{"formula": "methylated amorphous SiO2 (a model of SiOCH), with 2.8 Si-CH3 and 1.4 OH per nm²", "case": "dicobalt hexacarbonyl tert-butylacetylene adsorbed, 1.45 nm² cell, gas at 10 Pa", "xc": "transition-state theory on rev-vdW-DF2//r2SCAN+rVV10", "remark": "not checked against measurements; one patch of a glass that a learned potential made; the slab may have a lower form", "log10(θ) at adsorption-desorption equilibrium for the intact molecule, 250 °C, reactions ignored": -9.2}
{"formula": "bare (100) face of TiN", "case": "bis(ethylcyclopentadienyl)ruthenium adsorbed on a full inhibitor layer of (dimethylamino)dimethyl(octyl)silane (bound by SiMe2(nOct)(NMe2) → SiC12H28N* + ½ H2; 1.1 per nm²), 1.78 nm² slab cell, gas phase at 10 Pa", "xc": "transition-state theory on optB88-vdW//r2SCAN+rVV10", "remark": "not checked against measurements; its electronic state is in doubt; with estimated vibrations", "log10(θ) at adsorption-desorption equilibrium for the intact molecule, 250 °C, reactions ignored": -7.3}